Formula, Symmetry, System, Functional, Computed band gap [eV]
monoclinic Br3 Cl1 Cs1 In1 Rb2, #6, -1.6% biaxial strain parallel to (001), TASK, 5.13